Relaxed structures from a DFT study of the aqueous cleavage of the Si-O bond of Si(OSiH3)(OH)2-OSiH3 (a cluster model of SiO2) by water; 1 further explicit water

They can include metastable forms and fragments. Learned potentials proposed many of the starting structures.

The reactants' complex (12 H, 6 O and 3 Si atoms, singlet), relaxed in B3LYP-D4 in a continuum of water:
21
pbc="F F F"
O 0.098 -1.083 1.769
Si 0.618 -0.646 0.29
O -0.216 -1.363 -0.918
O 0.523 0.978 0.141
Si 0.085 2.238 -0.824
O 2.16 -1.12 0.158
Si 3.734 -0.716 -0.11
O -2.546 -0.599 2.012
O -2.843 -0.58 -0.764
H -0.863 -0.909 1.958
H -1.182 -1.161 -0.96
H 0.267 3.487 -0.052
H 0.934 2.27 -2.04
H -1.338 2.097 -1.223
H 4.533 -1.096 1.078
H 3.848 0.744 -0.346
H 4.222 -1.456 -1.297
H -2.748 0.275 2.381
H -2.784 -0.536 1.059
H -3.552 -1.122 -1.146
H -2.949 0.299 -1.165

The products' complex (12 H, 6 O and 3 Si atoms, singlet), relaxed in B3LYP-D4 in a continuum of water:
21
pbc="F F F"
O 1.288 1.948 -0.137
Si 1.08 1.056 1.216
O -0.344 1.326 1.965
O 1.213 -0.519 0.804
Si 0.696 -2.046 1.153
O -0.588 0.872 -1.82
Si -0.186 -0.486 -2.689
O -2.362 0.624 0.224
O 2.196 1.498 2.322
H 0.693 1.686 -0.879
H -1.154 1.117 1.443
H -0.779 -2.12 1.03
H 1.094 -2.41 2.535
H 1.331 -2.972 0.19
H 1.234 -0.333 -3.076
H -1.027 -0.599 -3.907
H -0.369 -1.704 -1.864
H -2.631 -0.3 0.361
H -3.19 1.131 0.197
H 3.135 1.43 2.096
H -1.331 0.802 -1.166

An intermediate (12 H, 6 O and 3 Si atoms, singlet), relaxed in B3LYP-D4 in a continuum of water:
21
pbc="F F F"
O -0.203 0.74 1.84
Si 0.589 -0.223 0.734
O 2.136 -0.26 1.461
O 1.122 0.459 -0.677
Si 2.537 0.964 -1.347
O -1.18 -0.116 -0.248
Si -1.38 0.566 -1.77
O 0.241 -1.852 0.758
O -3.268 -0.956 1.068
H 0.364 1.028 2.571
H 2.192 -0.636 2.351
H 2.211 1.481 -2.697
H 3.151 2.049 -0.543
H 3.497 -0.159 -1.473
H -2.835 0.46 -2.04
H -0.637 -0.198 -2.792
H -0.987 1.989 -1.772
H -1.99 -0.444 0.259
H 0.944 -2.389 1.151
H -3.227 -1.918 1.198
H -3.276 -0.586 1.966
